Calculated properties

* InAl$_{5}$P$_{2}$As$_{4}$ (P3m1, no. 156), biaxially strained by -0.5% in the (0001) plane: DFT (PBEsol) onset of strong absorption (10 per μm) 2.488 eV, reflectance at 589 nm 33.95 %, refractive index at 589 nm 3.788, extinction coefficient at 589 nm 0.123, refractive index at 193 nm 1.183, extinction coefficient at 193 nm 2.642